Simulation summary

| formula | case | theory | remark | largest displacement of a host atom (in the cell, from all its O atoms together) [Å] | strain energy of the host lattice (in the cell, from all its O atoms together) [eV] |
|---|---|---|---|---|---|
| transition state for oxygen diffusion into stepped iridium(211) | adsorbed oxygen at 5.5 atoms per nm² (4 per cell), only the most loosely bound atom going subsurface, between its most favorable sites on the surface and at most 2.15 Å below it | rev-vdW-DF2 | the highest saddle may be that of a move along the surface; the saddle leads to a state with a displaced host atom | 1.43 | 3.79 |